{"formula": "VW2B4", "sg": "Immm, #71", "xc": "r2SCAN meta-GGA", "enthalpy of formation [eV/atom]": -0.53}
{"formula": "Sn3GeS8", "sg": "P-3m1, #164", "xc": "r2SCAN+rVV10", "enthalpy of formation [eV/atom]": -0.45}
{"formula": "Cd2SiO4", "sg": "R-3", "xc": "HSE06 hybrid DFT", "enthalpy of formation [eV/atom]": -1.89}
{"formula": "LiBiMgO4", "sg": "P4122, #91", "xc": "r2SCAN+rVV10", "enthalpy of formation [eV/atom]": -1.83}
{"formula": "Na2Li7As3", "sg": "P-3m1, #164", "xc": "optB86b-vdW", "enthalpy of formation [eV/atom]": -0.66}
{"formula": "perovskite PrGaO3", "xc": "r2SCAN meta-GGA", "enthalpy of formation [eV/atom]": -2.90}
{"formula": "ScPd2Al", "sg": "I4/mmm, #139", "xc": "r2SCAN meta-GGA", "enthalpy of formation [eV/atom]": -0.94}
{"formula": "SrLaInS4", "sg": "P21, #4", "xc": "r2SCAN+rVV10", "enthalpy of formation [eV/atom]": -1.84}